[r2SCAN meta-GGA] BeSe (P42/mnm), -1% uniaxial strain along [001]: average strain perpendicular to the loading direction = 0.261 %
[DFT (PBEsol)] FeCo4Mn (P6/mmm, no. 191), uniaxial strain ∥ [0001]: +1.2% (remark: doubtful): average strain perpendicular to the loading direction = -0.128 %
[HSE06 hybrid DFT] ZnCrF6 (R-3, no. 148), uniaxial strain ∥ [0001]: +2.4%: average strain perpendicular to the loading direction = -1.167 %
[HSE06+D3] ZrTiSnSe6 (P3m1), +1.5% uniaxial strain along [0001]: average strain perpendicular to the loading direction = -0.044 %
[r2SCAN meta-GGA] MgSe (R3m, no. 160), uniaxial strain ∥ [1-100]: +3%: average strain perpendicular to the loading direction = -1.010 %
[r2SCAN meta-GGA] V2IrC (R3m), -0.5% uniaxial strain along [11-20]: average strain perpendicular to the loading direction = 0.116 %
[r2SCAN meta-GGA] BaSrSe2O6 (R-3, no. 148), uniaxial strain ∥ [1-100]: +0.5%: average strain perpendicular to the loading direction = -0.226 %
[r2SCAN+D3(BJ)] gray Se, uniaxial strain ∥ [0001]: +2%: average strain perpendicular to the loading direction = -1.394 %
[HSE06+D3] LiI (P-3m1, no. 164), uniaxial strain ∥ [1-100]: -1%: average strain perpendicular to the loading direction = 0.326 %
[r2SCAN meta-GGA] SrMoF6 (I4/m, no. 87), uniaxial strain ∥ [110]: +1%: average strain perpendicular to the loading direction = -0.014 %
[r2SCAN meta-GGA] MgZnO2 (I41/amd, no. 141), uniaxial strain ∥ [001]: -0.8%: average strain perpendicular to the loading direction = 0.261 %
[HSE06 hybrid DFT] BaCa2Br6 (P-31m), +1.2% uniaxial strain along [0001]: average strain perpendicular to the loading direction = -0.384 %
[r2SCAN+D3(BJ)] MgNbVO2F8 (Cm, no. 8), uniaxial strain ∥ [100]: +2.4%: average strain perpendicular to the loading direction = -0.639 %
[r2SCAN meta-GGA] LaYO3 (P-3m1, no. 164), uniaxial strain ∥ [0001]: +1%: average strain perpendicular to the loading direction = -0.247 %
[r2SCAN meta-GGA] InGaAl2P4 (P-42m), +1.6% uniaxial strain along [001]: average strain perpendicular to the loading direction = -0.505 %
[r2SCAN meta-GGA] tetragonal GeO2, uniaxial strain ∥ [001]: +0.8%: average strain perpendicular to the loading direction = -0.268 %
[r2SCAN meta-GGA] In4Al2P3Sb3 (P3m1), -0.8% uniaxial strain along [11-20]: average strain perpendicular to the loading direction = 0.237 %
[r2SCAN meta-GGA] Al5As4Sb (I-4m2, no. 119), uniaxial strain ∥ [001]: +0.5%: average strain perpendicular to the loading direction = -0.157 %
[HSE06 hybrid DFT] Cd3Zn3SeTe5 (P3m1, no. 156), uniaxial strain ∥ [0001]: +2%: average strain perpendicular to the loading direction = -0.541 %
[DFT (PBEsol)] SnTiGe2Te2 (P4mm, no. 99), uniaxial strain ∥ [001]: -1.2%: average strain perpendicular to the loading direction = 0.353 %
[r2SCAN meta-GGA] Ru2Rh4In5Ga (I4mm, no. 107), uniaxial strain ∥ [110]: +3%: average strain perpendicular to the loading direction = -1.056 %
[r2SCAN meta-GGA] Ta4Mo (R-3m, no. 166), uniaxial strain ∥ [11-20]: +0.75%: average strain perpendicular to the loading direction = -0.260 %
[r2SCAN meta-GGA] YCuMnGe2 (I-4m2), -1.5% uniaxial strain along [110]: average strain perpendicular to the loading direction = 0.421 %
[DFT (PBEsol)] YScIn2N4 (R3m, no. 160), uniaxial strain ∥ [0001]: -3%: average strain perpendicular to the loading direction = 0.699 %
[r2SCAN meta-GGA] GaSb (R-3m), +1% uniaxial strain along [0001]: average strain perpendicular to the loading direction = -0.185 %
[r2SCAN meta-GGA] TaSnSe2 (P-6m2, no. 187), uniaxial strain ∥ [1-100]: -2.25%: average strain perpendicular to the loading direction = 0.479 %
[r2SCAN meta-GGA] Pd4S (P-421c, no. 114), uniaxial strain ∥ [110]: +2%: average strain perpendicular to the loading direction = -0.738 %
[r2SCAN+rVV10] GeSbTe3 (R3m, no. 160), uniaxial strain ∥ [1-100]: -2.4%: average strain perpendicular to the loading direction = 0.804 %
[r2SCAN meta-GGA] In7PAs6 (R3m, no. 160), uniaxial strain ∥ [11-20]: -2%: average strain perpendicular to the loading direction = 0.542 %
[HSE06+D3] AlSCl (P3m1, no. 156), uniaxial strain ∥ [1-100]: +1%: average strain perpendicular to the loading direction = -0.249 %
[r2SCAN meta-GGA] Sc8Zr2ZnHg (I4/mmm, no. 139), uniaxial strain ∥ [110]: +1%: average strain perpendicular to the loading direction = -0.282 %
[r2SCAN meta-GGA] Cs2PtF4Cl2 (I4/mmm, no. 139), uniaxial strain ∥ [001]: +1%: average strain perpendicular to the loading direction = -0.120 %